Simulation summary

| Crystal | Symmetry | Case | Theory | Remark | Substitution energy [eV] |
|---|---|---|---|---|---|
| SrSnF6 | R-3, no. 148 | Al_Sn center, 1 in 4 | r2SCAN meta-GGA | doubtful: the run may have ended in a false, metastable or unconverged electronic or spin state | -0.45 |
| ZrPtIn5 | P4/mmm, no. 123 | Fe_Pt center, 1 in 4 | GGA-PBEsol | - | 1.31 |
| Cd3ZnTe4 | Pm | Bi substituting for Cd (site 1 of 3), 1 in 12 | HSE06 hybrid DFT | doubtful | 2.65 |
| CuCdAlTe3 | Cm, no. 8 | Mn_Cu center, 1 in 6 | HSE06 hybrid DFT | doubtful: it includes the strain energy of another functional's geometry | 0.56 |
| Zn3SSeTe | Imm2, no. 44 | I_Se center, 1 in 5 | GGA-PBEsol | - | 1.67 |
| BaSr2Sc2O6 | I4/mmm | Ca substituting for Sr, 1 in 6 | r²SCAN+D3(BJ) | doubtful: it includes the strain energy of another functional's geometry | 0.28 |
| γ-Mg2SiO4 | - | Sc_Mg center, 1 in 8 | r2SCAN meta-GGA | doubtful | 0.68 |
| KCuZrSe3 | Cmcm | Bi substituting for Se (3-fold site), 1 in 18 | GGA-PBEsol | - | 2.64 |
| Ti2NbAl9 | I4/mmm, no. 139 | Hf_Ti center, 1 in 8 | HSE06 hybrid DFT | doubtful: it includes the strain energy of another functional's geometry | 0.11 |
| L12 TaRh3 | Pm-3m | Cd substituting for Ta, 1 in 8 | HSE06 hybrid DFT | doubtful | 2.82 |
| Ag3CuAl2 | P3m1 | Ga substituting for Al (site 2 of 2), 1 in 8 | r²SCAN+SOC | doubtful: it includes the strain energy of another functional's geometry | 0.15 |
| rock-salt ZnO | Fm-3m | Rh substituting for Zn, 1 in 16 | PET-OMat-S (machine-learned potential) | - | 2.88 |
| Pt4Cu2Al9 | P3m1, no. 156 | In_Al center (site 6 of 9), 1 in 27 | HSE06 hybrid DFT | - | 0.74 |
| AlSb | F-43m | Br substituting for Sb, 1 in 16 | PET-OMat-S (machine-learned potential) | - | 0.86 |
| Y4SiSb2 | I-42d | Ti substituting for Y, 1 in 16 | HSE06 hybrid DFT | - | 0.98 |
| GaS | R-3m | Te substituting for Ga, 1 in 14 | optB88-vdW | doubtful: it includes the strain energy of another functional's geometry | 3.60 |